First-principles data

amorphous InGaZnO4 with a low mass density of 4.75 g cm⁻³, O atom (bonded to 1 In and 2 Zn at 1.92 to 2.05 Å), defect-free, quenched sample 4 by r2SCAN with semicore states (remark: such values missed their lab check; a learned potential made the glass) => C_Q(¹⁷O) 3.21 MHz